| Compound | Space group | System | Method | Remark | Result |
|---|---|---|---|---|---|
| first saddle point for H3O⁺ acid hydrolysis of the Si-N bond of SiF3-NHSiH3, a cluster model of silicon nitride, in water | - | 6 further explicit waters, etchant at 1 mol/L, associative path; at this point: Si-O forms | ωB97M-V/SMD//B3LYP-D4 | - | Si-N Wiberg bond order (bond to the leaving group) 0.85; intrinsic atomic orbital charge on the central Si 2.01 e; intrinsic atomic orbital charge on the leaving N -1.20 e; Si-O Wiberg bond order (forming bond) 0.21 |
| GaN | P6_3mc, No. 186 | periodically ordered alloy containing 1 Sc_Ga per 8 Ga lattice sites, WZ structure, P3m1 Ga7ScN8 cell, charge state q = 0, tension ∥ [0001], other σij = 0 | r²SCAN | - | volume change (at 12.9% tensile strain) 8.7 %; volume change (at 13.3% tensile strain) 9.1 %; volume change (at 15% tensile strain) 10.8 % |
| monoclinic O2Zr | - | germanium–germanium defect pair (Ge(Zr)–Ge(Zr)), lowest-energy configuration for each charge state | DD-r2SCAN | not checked against measurements | relaxation volume (charge +1, Fermi level at the valence band top) -6.4 Å³; relaxation volume (charge +1, Fermi level at the conduction band bottom) -6.1 Å³ |
| pristine Cu(100) slab | - | band of the antisymmetric deformation of CH3 bonded to Si (mixed with the antisymmetric deformation of CH3 bonded to N; umbrella of CH3 bonded to N; 7 modes per cell) at the reacting site after the step SiMe3(NMe2) → SiMe3* + NMe2*, cell covering 1.0 square nanometres | r2SCAN+rVV10 | such values missed their lab check in r2SCAN+rVV10; the product may have lower forms | harmonic wavenumber of the band's lowest mode 1408 cm-1; harmonic wavenumber of the band's highest mode 1440 cm-1 |
| Al3Sc | Pm-3m, No. 221 | randomly distributed substitutional Pd on Al sites, c = 2.9/100 per lattice site, or 4% relative to Al sites only | GGA-PBEsol | - | density of states at the Fermi level 0.33 states/(eV atom) |
| reaction MoCp2Cl2* → MoCp2Cl* + Cl* on Mo(110) precovered with 11.4 O per nm² | - | 1.75 nm² of surface per periodic cell | optB88-vdW//rev-vdW-DF2 | the same calculation in rev-vdW-DF2 missed its lab check on clean surfaces' barriers; the layer has a lower arrangement that the search missed; the barrier may be far too high, as the path may not begin at the reactant's lowest pose; the layer rearranges into a higher form than its reference, and a lower one may exist; any barrier to entering the layer is left out; no saddle was found on the path | energy of the proposed path's top relative to the gas-phase reactant -2.20 eV |
| β-phase Si3N4 (0001) surface with areal densities of 6.0 NH2/nm² and 6.0 NH/nm² | - | band of the rock of NH2 bonded to Si (mixed with the motion of the slab's own bonds; Si-N stretch of NH2 bonded to Si; the higher in wavenumber of 2 such; 5 modes per cell) at the reacting site before the step N-MoF5* + N2H4 → N-MoF4(NHNH2)* + HF (earlier: MoF6 binds at N-H and loses F as HF; one surface proton had also moved), cell covering 1.5 square nanometres | r2SCAN+rVV10 | such values missed their lab check in r2SCAN+rVV10 | harmonic wavenumber (intensity-weighted mean) 869 cm-1; harmonic wavenumber with D in place of H 714 cm-1 |
| amorphous In-Ga-Zn oxide (In:Ga:Zn = 1:4:1) | - | O atom (of a hydroxyl; neighbours Ga at 1.89 Å (which has 4 O), In at 2.35 Å (6 O), Zn at 2.38 Å (5 O); H at 0.970 Å; 0.97 Å from the defect) at interstitial H (charge +1; as a hydroxyl; nearest metals Ga at 2.4 Å, In at 2.7 Å, Ga at 3.0 Å, Zn at 3.1 Å and Ga at 3.4 Å) | HSE06 ΔSCF on r2SCAN geometries | a learned potential made the glass; without the cell's charged background, about 0.2 eV higher per unit of positive charge | core-level O 1s binding-energy shift (relative to its element's mean in the defect-free film) 1.37 eV |
| pristine bixbyite-type Y2O3(111) | - | Cl atom (in Cl3Hf; bonded to Hf, and to Y of the surface; one of 2 alike) of reacted HfCl4 (split into Cl3Hf (on O and Y) and Cl (on Y)), at a coverage of 0.52/nm² | r2SCAN ΔSCF on r2SCAN+rVV10 geometries | not checked against measurements; other products may be lower | core-level Cl 2p3/2 binding-energy shift (relative to Cl bonded to Hf in gaseous HfCl4) -3.26 eV; initial-state part of the Cl 2p3/2 shift (relative to Cl bonded to Hf in gaseous HfCl4) -2.25 eV; final-state (screening) part of the Cl 2p3/2 shift (relative to Cl bonded to Hf in gaseous HfCl4) -1.01 eV |
| the reaction (CH3)3CNH2* → CH3C(CH2)(CH3)NH2* + H* on Ir(111) precovered with 2.9 PF3 per nm² | - | 1.03 nm² cell | harmonic transition-state theory on r2SCAN+rVV10//rev-vdW-DF2 | the same calculation in rev-vdW-DF2 missed its lab check on clean surfaces' barriers; may be too fast, as any rise to the separated fragments isn't counted | log10 of the forward rate constant in s⁻¹ (200 °C) 4.9; log10 of the forward rate constant in s⁻¹ (300 °C) 6.2; log10 of the forward rate constant in s⁻¹ (400 °C) 7.1 |
| reaction Ti(N(CH3)2)2Cl2* → Ti(CH3NCH2)(N(CH3)2)Cl2* + H* on Al-terminated γ-TiAl(110) precovered with 6.6 H per nm² | - | 1.37 nm² of surface per periodic cell | harmonic transition-state theory on r2SCAN+rVV10//rev-vdW-DF2 | the same calculation in rev-vdW-DF2 missed its lab check on clean surfaces' barriers; the layer has a lower arrangement that the search missed; the energy of spin polarization is rev-vdW-DF2's; counts from the reactant's rearranged layer; the top may be too high, as its layer is in a higher form than the reactant's; the slab's lower magnetic state isn't used; may be too fast, as any rise to the separated fragments isn't counted | log10 of the reaction probability per collision from the gas (300 °C, if the layer doesn't block it) 0.0 |
| amorphous In-Zn oxide (In:Zn = 1:5) | - | Zn atom (bonded to 4 O; to 5 O without the defect; 3.67 Å from the defect) at interstitial H (charge -1; as H on metal; nearest metals Zn at 1.6 Å, Zn at 1.6 Å, Zn at 2.6 Å, Zn at 2.7 Å and Zn at 2.9 Å) | r²SCAN | such values missed their lab check; a learned potential made the glass; the structure isn't a minimum in HSE06; usually not the lowest form at this charge; includes a lasting rearrangement of the glass | quadrupole coupling C_Q of ⁶⁷Zn -7.2 MHz; field-gradient asymmetry η 0.45 |
| α-quartz GeO2 | P3_121, No. 152 | palladium on the germanium site | DD-RSH-CAM | less sure for a partly filled d or f shell; the host's gap may be too wide | transition level above valence band (0/-1) 4.24 eV; transition level below conduction band (0/-1) 4.13 eV; transition level above valence band (-1/-2) 6.28 eV; transition level below conduction band (-1/-2) 2.10 eV; transition level above valence band (-2/-4) 7.64 eV; transition level below conduction band (-2/-4) 0.74 eV |
| a (111) superlattice of perovskite CaTiO3 and CaZrO3 | - | 2 and 2 cation planes in turn, stress-free, space group Pc, pseudocubic axes a ≤ b ≤ c | GGA-PBEsol | not checked against measurements | mean polar displacement of Ti along a 0.015 Å; mean polar displacement of Ti along b 0.006 Å; mean polar displacement of Ti along c 0.006 Å; ionic polarization from formal charges 0.6 μC/cm² |
| unsupported (010) nanosheet of 10 cation layers taken from the θ polymorph of Al2O3 (C2/m) | - | Miller indices referred to a 11.8 × 2.9 × 5.6 Å cell, 3 HF adsorbed per 64 Å² surface cell on each side | PBEsol on r2SCAN+rVV10 geometries | not checked against measurements; sensitive to the arrangement of H | magnitude of the difference between its faces' vacuum levels 0.00 eV |
| Ta | Im-3m, No. 229 | diffusion of the In(Ta)-V(Ta) complex, path: the lowest for long-range travel | GGA-PBEsol | a rival form or path lies close; this method missed its lab check | lowest principal value of the saddle's elastic dipole less the ground state's orientation average (positive if it expands the crystal) -4.0 eV; middle principal value of the saddle's elastic dipole less the ground state's orientation average (positive if it expands the crystal) 2.5 eV; highest principal value of the saddle's elastic dipole less the ground state's orientation average (positive if it expands the crystal) 2.6 eV |
| intermediate in the aqueous cleavage of the Ge-Ge bond of Ge(GeH3)3-GeH3 (a cluster model of germanium) by HF with H3O⁺ | - | 3 further explicit waters, etchant at 1 mol/L, its parts already together, dissociative path; at this point: with the bond broken and nothing in its place | ωB97M-V/SMD//B3LYP-D4 | - | Ge-Ge Wiberg bond order (bond to the leaving group) 0.18; intrinsic atomic orbital charge on the central Ge 0.21 e; intrinsic atomic orbital charge on the leaving Ge 0.63 e |
| zincblende GaP | - | lithium on the gallium site, charge -1, spin 1/2, about C3v symmetry, nucleus: P with 3 Ga at 2.31 to 2.33 Å and 1 Li at 2.33 Å, 3.94 Å from the atom with the most spin, mean of 3 alike | PBEsol on HSE06 geometries | - | net spin on the atom (in its Voronoi cell) 0.034 electrons |
| amorphous Ga-Zn oxide (Ga:Zn = 1:5) | - | Zn atom (bonded to 4 O; 2.80 Å from the defect) at an O vacancy (charge +2; the missing O was bonded to 1 Ga and 3 Zn; nearest metals Zn at 2.2 Å, Zn at 2.4 Å, Zn at 2.8 Å, Ga at 2.9 Å and Ga at 3.1 Å) | LAK on r2SCAN geometries | such values missed their lab check; a learned potential made the glass; includes a lasting rearrangement of the glass | quadrupole coupling C_Q of ⁶⁷Zn 13.0 MHz |
| amorphous gallium-zinc oxide (1:2 Ga:Zn) | - | O atom (bonded to 2 Ga and 2 Zn; 1.85 Å from the defect) at an O vacancy holding one H (charge -1; as H on metal; the missing O was bonded to 3 Ga; nearest metals Ga at 1.5 Å, Ga at 1.9 Å, Ga at 2.0 Å, Zn at 2.5 Å and Zn at 3.4 Å) | HSE06 on r2SCAN geometries | such values missed their lab check; a learned potential made the glass; it may ionize in a larger cell; metals trap two of the electrons, and in HSE06 such forms are almost never as stable as charge +1 | quadrupole coupling C_Q of ¹⁷O 2.91 MHz |
| perovskite SrTiO3 supercell of 8 formula units with 2 Ti replaced by Er and 1 O removed | - | lowest-energy configuration found, zero stress, space group P1 | LDA | not checked against measurements; 4f levels left out | calculated band gap 2.88 eV |
| InGaZnO4 (amorphous) | - | O atom (neighbours Ga at 1.82 Å (which has 4 O), Ga at 1.86 Å (4 O), In at 2.23 Å (6 O); 2.54 Å from the defect) at an O vacancy with one H 2.3 Å away (charge +1; as H on metal; the missing O was bonded to 1 In, 1 Ga and 2 Zn; the metals nearest to the vacant site are Ga at 2.0 Å, Zn at 2.2 Å, Zn at 2.4 Å, In at 3.0 Å and Ga at 3.1 Å) | LAK on r2SCAN geometries | such values missed their lab check; a learned potential made the glass | quadrupole coupling C_Q of ¹⁷O 4.91 MHz; field-gradient asymmetry η 0.56 |
| Pb diffusion along the Σ5 (310)[001] symmetric tilt grain boundary in fcc Rh | - | - | r²SCAN | this method missed its lab check; may depend on the cell's width | activation energy in the easiest direction minus the bulk's -1.09 eV; activation energy in the easiest direction minus the bulk's, plus the segregation energy -2.14 eV |
| single Re atom on free-standing monolayer 1H-WS2 with one S of the top layer substituted by O | - | - | HSE06+rVV10 on r2SCAN+rVV10 geometries | the same calculation in r2SCAN+rVV10 missed its lab check | energy relative to the free atom (at the transition state for passing through) 1.03 eV; energy relative to an adatom on the pristine sheet (at the transition state for passing through) 1.86 eV |
| amorphous indium gallium zinc oxide with an atomic ratio of In:Ga:Zn = 1:3:2 | - | O atom (bonded to 2 Ga and 1 Zn; 2.63 Å from the defect) at interstitial H (charge -1; as H on metal; nearest metals Zn at 1.8 Å, In at 2.0 Å, Zn at 2.6 Å, Ga at 2.8 Å and Ga at 2.9 Å) | LAK on r2SCAN geometries | such values missed their lab check; a learned potential made the glass; usually not the lowest form at this charge | quadrupole coupling C_Q of ¹⁷O 4.78 MHz |
| h-BN | P63/mmc | Mg on B's site next to a vacancy of B, at the measured lattice, charge -2, atom: B with 4 N at 1.54 to 1.63 Å, 1.6 Å from the defect | HSE06 ΔSCF on r2SCAN geometries | such values missed their lab check, which had only other elements | core-level B 1s binding-energy shift (relative to the perfect crystal) -1.65 eV |
| Si vacancy with added 3 H near the interface of HfO2/SiO2 on Si(001) | - | depth 3.0 Å in the Si, upper (001) face against SiO2, interface 1 | HISS | one site in one model; the same calculation in HSE06 missed its lab check | transition level above valence band of Si (+1/0) 0.29 eV; transition level above valence band of Si (0/-1) 1.27 eV |
| solid Nb(C5H15N2Si)2(NtBu)(NMe2) (C5H15N2Si has SMILES CN(C)[N-][Si](C)(C)C) | - | molecular crystal, space group P21/c, 4 formula units per primitive cell, hypothetical packing copied from the Ta analogue | r2SCAN+rVV10//rev-vdW-DF2 | the same calculation in rev-vdW-DF2 missed its lab check on differences between like compounds | static sublimation energy (no vibrations) 130.5 kJ/mol; sublimation enthalpy at 298 K (estimated as the static energy minus 2RT) 125.6 kJ/mol |
| Al3Ta | I4/mmm, No. 139 | D0₂₂ structure, equibiaxial tension in (100), normal direction relaxed | r²SCAN | past the first instability in r2SCAN | stiffness of the softest long-wavelength acoustic wave (at 9% biaxial strain) 18.4 GPa |
| O vacancy with added H near the Al2O3/Al0.25Ga0.75N(0001) interface | - | 0.8 Å from the Ga-face Al0.25Ga0.75N (0001) interface (interface 1) into the amorphous Al2O3 | HSE06 | one site in one model; a metastable level; the passivant doesn't stay bonded at the defect; a nearby site is lower; a lower state of another sort isn't counted; this method missed its lab check | transition level above valence band of Al0.25Ga0.75N (+3/+2) 2.21 eV |
| amorphous indium-gallium oxide (1:5 In:Ga) | - | O atom (bonded to 3 Ga; 3.58 Å from the defect) at interstitial H (charge +1; as a hydroxyl; nearest metals Ga at 2.4 Å, Ga at 2.5 Å, Ga at 2.9 Å, In at 3.0 Å and Ga at 3.1 Å) | LAK on r2SCAN geometries | such values missed their lab check; a learned potential made the glass; includes a lasting rearrangement of the glass | quadrupole coupling C_Q of ¹⁷O 4.14 MHz |
| beta-Ga2O3 | C2/m | S on O's site next to interstitial H, on the O site with 3 Ga neighbours at a mean 1.91 Å, net spin 1 μB at charge +2 and 0 μB at charge +1 | DD-r2SCAN | one charge is never the lowest (negative U); the pair isn't bound at some charges; such barriers missed their lab check, and real ones can be far lower | classical capture barrier from the configuration-coordinate curves (electron capture at charge +2) 2.03 eV; Marcus capture barrier (electron capture at charge +2) 2.16 eV |